According to rev-vdW-DF2//r²SCAN+rVV10, the reaction Mo(PhEt)2 → C16H19Mo* + H* (by C-H scission; Mo(PhEt)2 = bis(ethylbenzene)molybdenum) at a full inhibitor layer of bis(dimethylamino)dimethylsilane (bound by SiMe2(NMe2)2 → SiC4H12N* + C2H6N*; 1.3 per nm²), less one molecule per cell, on bare W(110) (1.48 nm² cell) (remark: not checked against measurements; a structure isn't fully relaxed) has a saddle-point energy relative to the isolated reactants of -1.90 eV, a ΔETS, inhibited minus uninhibited surface, each at its best site of 1.35 eV and a reaction energy to the adsorbed products, relative to the separated reactants of -2.92 eV.
According to optB88-vdW//r²SCAN+rVV10, the reaction O-[C5H13O2Si]* + HfCl4 → O-HfCl3* + [C5H13O2Si]Cl* at a full inhibitor layer of trimethoxy(propyl)silane (bound by Si(nPr)(OMe)3 + H* → SiC5H13O2* + CH4O; 2.0 per nm²), less one molecule per cell, on a-TiO2 with a surface OH coverage of 4.1 per nm² (1.46 nm² periodic slab model) (remark: not checked against measurements; one patch of a glass that a learned potential made) has a saddle-point energy relative to the isolated reactants of -0.43 eV and an Ea from the adsorbed state of 1.36 eV.
According to HSE06-D3(BJ)//r²SCAN+rVV10, the reaction O-H* + MoO2Br2 → O-MoOBr2(OH)* on a-Al2O3 with a surface OH coverage of 7.2 per nm² (1.11 nm² periodic slab model) (remark: r2SCAN+rVV10 missed its lab check on barriers; one patch of a glass that a learned potential made; the slab has a lower form) has a saddle-point energy relative to the isolated reactants of -0.78 eV.
According to r²SCAN+rVV10, the reaction MoOCl4 → MoCl4* + O* on disordered RuO2 layer on Ru(0001), with 3.8 OH per nm² (a model of ruthenium's native oxide) (1.57 nm² cell) (remark: this method missed its lab check on barriers; one patch of a glass that a learned potential made; the reference surface relaxed to a lower form; the surface rearranged as it relaxed) has a saddle-point energy relative to the isolated reactants of -1.53 eV.
According to r²SCAN+rVV10, the reaction MoO2Br2 → MoO2Br2* (between the inhibitors) at a full inhibitor layer of aniline (bound by aniline → C6H6N* + ½ H2; 4.5 per nm²) on pristine TiN(100) (1.78 nm² periodic slab model) (remark: not checked against measurements; the top may be a constrained point on the way into the layer) has a saddle-point energy relative to the isolated reactants of 0.41 eV.
At the optB88-vdW//r²SCAN+rVV10 level, the reaction [C11H19O2]* + HfCp(NMe2)3 → NMe2* + [C11H19O2]Hf(C5H5)(NMe2)2 (HfCp(NMe2)3 = (cyclopentadienyl)tris(dimethylamido)hafnium) at a full inhibitor layer of 2,2,6,6-tetramethyl-3,5-heptanedione (enol) (bound by Hthd + NH2* → C11H19O2* + NH3; 1.7 per nm²), less one molecule per cell, on a-Si3N4 with 4.3 NH2/nm² and 4.3 NH/nm² (1.16 nm² periodic slab model) (remark: not checked against measurements; from a constrained structure, not a true saddle; its edge-sharing tetrahedra may be unusually reactive; one patch of a glass that a learned potential made; the reference layer relaxed to a lower form; the slab has a lower form) shows a saddle-point energy relative to the isolated reactants of 4.07 eV and an Ea from the adsorbed state of 5.29 eV.
According to HSE06-D3(BJ)//r²SCAN+rVV10, the reaction O-H* + HfCp2Cl2 → O-Hf(C5H5)2Cl* + HCl (HfCp2Cl2 = dichlorobis(cyclopentadienyl)hafnium) at a full inhibitor layer of acetylacetone (enol) (bound by Hacac + OH* → C5H7O2* + H2O; 3.3 per nm²) on a-HfO2 with a surface OH coverage of 6.7 per nm² (1.19 nm² periodic slab model) (remark: not checked against measurements; from a constrained structure, not a true saddle; one patch of a glass that a learned potential made) has a saddle-point energy relative to the isolated reactants of 2.87 eV, an Ea from the adsorbed state of 3.68 eV and a ΔETS, inhibited minus uninhibited surface, each at its best site of 3.68 eV.
According to optB88-vdW//r²SCAN+rVV10, the reaction RuO4 → RuO3* + O* at a full inhibitor layer of 1,2,4-triazole (bound by triazole → C2H2N3* + ½ H2; 5.4 per nm²) on clean Cu(111) surface (1.48 nm² periodic slab model) (remark: not checked against measurements; the inhibitors move aside, over an unknown barrier; the top may be a constrained point on the way into the layer) has a saddle-point energy relative to the isolated reactants of -0.17 eV and a ΔETS, inhibited minus uninhibited surface, each at its best site of 1.73 eV.
At the PBE0-D3(BJ) on r²SCAN+rVV10 geometries level, the reaction Si-O + NH3 → Si-NH2 + H-O of one molecule with one Si-O bond in amorphous Al2SiO5 (mean over 3 typical bonds) (remark: barely checked against measurements; a learned potential made the glass; probably about 0.2 eV too low, to judge by coupled cluster on molecules; the search is unsure in glasses with a metal; at some sites the attacked bond doesn't fully break; at some sites a higher saddle may lie on the way) shows an ETS (vs. free gas + empty glass) of 2.11 eV.
According to optB88-vdW//r²SCAN+rVV10, the reaction SiMe3(NMe2) → SiMe3* + NMe2* (SiMe3(NMe2) = (dimethylamino)trimethylsilane) on hydroxylated ZrO2(-111) in the monoclinic phase, with 4.5 bridging OH/nm² (1.33 nm² periodic slab model) (remark: r2SCAN+rVV10 missed its lab check on barriers; the saddle may be that of another motion) has a saddle-point energy relative to the isolated reactants of 0.19 eV.
At the rev-vdW-DF2//r²SCAN+rVV10 level, the reaction Ru(tmm)(CO)3 → Ru(tmm)(CO)2* + CO (Ru(tmm)(CO)3 = tricarbonyl(trimethylenemethane)ruthenium) at a full inhibitor layer of methanesulfonic acid (bound by MeSO3H + OH* → CH3SO3* + H2O; 3.4 per nm²) on a-SiO2 with a surface OH coverage of 4.1 per nm² (1.45 nm² periodic slab model) (remark: not checked against measurements; from a constrained structure, not a true saddle; one patch of a glass that a learned potential made; the constraint may raise the top; the slab has a lower form) shows a saddle-point energy relative to the isolated reactants of 2.81 eV, an Ea from the adsorbed state of 3.35 eV and a ΔETS, inhibited minus uninhibited surface, each at its best site of 1.72 eV.
At the r²SCAN on r²SCAN+rVV10 geometries level, the reaction Si-O + HCl → Si-Cl + H-O of one molecule with one Si-O bond in organosilicate glass (SiCOH) with one methyl group to three Si (modelled as Si30C10O55H30) (at one 1.62 Å bond picked as typical, with the attacked Si bonded to 4 O, and the leaving O to 2 Si at an angle of 137° to the bond) (remark: barely checked against measurements; the glass is a bond-switching model; probably about 0.2 eV too low, to judge by coupled cluster on molecules; the highest of 2 saddles; a higher saddle may lie on the way) shows an ETS (vs. free gas + empty glass) of 1.54 eV and an Ea (from the molecule's lowest state next to the bond) of 1.48 eV.
According to PBE0-D3(BJ) on r²SCAN+rVV10 geometries, the reaction P-O + HCl → P-Cl + H-O of one molecule with one P-O bond in P2O5-SiO2 glass with an atomic ratio Si:P of 8:1 (model composition Si32P4O74) (for cleavage of one typical 1.57 Å bond between the P under attack (bound to 4 O) and the departing O (bound to 1 P and 1 Si, bond angle 134°)) (remark: barely checked against measurements; the glass is a bond-switching model; probably about 0.2 eV too low, to judge by coupled cluster on molecules) has an ETS (vs. free gas + empty glass) of 2.28 eV and an Ea (from the molecule's lowest state next to the bond) of 2.69 eV.
According to r²SCAN+rVV10, the reaction MoCl5 → MoCl4* + Cl* at a full inhibitor layer of trimethoxy(propyl)silane (bound by Si(nPr)(OMe)3 → SiC5H13O2* + CH2O* + ½ H2; 2.0 per nm²), less one molecule per cell, on clean Mo(110) surface (1.54 nm² periodic slab model) (remark: not checked against measurements) has a saddle-point energy relative to the isolated reactants of -6.91 eV, an Ea from the adsorbed state of 0.36 eV and a reaction energy to the adsorbed products, relative to the separated reactants of -7.22 eV.
According to r²SCAN+rVV10, the reaction Hf(NMe2)4 → Hf(NMe2)3* + NMe2* (Hf(NMe2)4 = tetrakis(dimethylamido)hafnium) at a full inhibitor layer of butanethiol (bound by BuSH → C4H9S* + ½ H2; 5.7 per nm²) on clean Ru(0001) surface (1.57 nm² periodic slab model) (remark: not checked against measurements; a surface atom is drawn up, over an unknown barrier; from a constrained structure, not a true saddle) has a saddle-point energy relative to the isolated reactants of 6.46 eV, an Ea from the adsorbed state of 7.04 eV and a ΔETS, inhibited minus uninhibited surface, each at its best site of 9.66 eV.
At the r²SCAN+rVV10 level, the reaction O-H* + Hf(NMe2)4 → O-Hf(NMe2)3* + HNMe2 (Hf(NMe2)4 = tetrakis(dimethylamido)hafnium) at a full inhibitor layer of (dimethylamino)trimethylsilane (bound by SiMe3(NMe2) + H* → SiC3H9* + C2H7N; 3.9 per nm²), less one molecule per cell, on amorphous Ta2O5 with 4.7 OH per nm² (1.27 nm² cell) (remark: not checked against measurements; an unconfirmed saddle; one patch of a glass that a learned potential made; the slab has a lower form) shows a saddle-point energy relative to the isolated reactants of -0.43 eV and an Ea from the adsorbed state of 0.17 eV.